Calculated properties

| Compound | System | Functional | Remark | Result |
|---|---|---|---|---|
| densified amorphous SiO2 | reaction Si-O + H2 → Si-H + H-O of one molecule with one Si-O bond, at one 1.65 Å bond picked for a low transition state, with the attacked Si bonded to 4 O, and the leaving O to 2 Si at an angle of 124° to the bond | PBE0-D3(BJ) on r²SCAN+rVV10 geometries | the glass is a bond-switching model | theoretical HOMO–LUMO gap at Γ of the initial molecule-free cell 8.19 eV; theoretical Eg(Γ) of the cell in the reactant complex 8.25 eV; theoretical electronic gap of the cell at k = 0 in the transition state (TS) 7.77 eV; theoretical Γ-point band gap of the product supercell 7.90 eV |
| a-ZrSiO4 | reaction Si-O + NH3 → Si-NH2 + H-O of one molecule with one Si-O bond, at one 1.68 Å bond picked as typical, with the attacked Si bonded to 4 O, and the leaving O to 2 Si and 1 Zr at angles of 87° and 123° to the bond | PBE0-D3(BJ) on r²SCAN+rVV10 geometries | a learned potential made the glass | theoretical HOMO–LUMO gap at Γ of the initial molecule-free cell 6.17 eV; theoretical Eg(Γ) of the cell in the reactant complex 6.11 eV; theoretical Γ-point band gap of the product supercell 6.23 eV |